Computed values

PBEsol predicts that CaPdAg4 (F-43m) (-1% biaxial strain in the (111) plane) has a density of states within about 0.2 eV of the Fermi level of 0.261 states/eV per atom, an energy relative to the unstrained cell of 1.920 meV/atom and a mean in-plane stress, positive in tension of -1.708 GPa.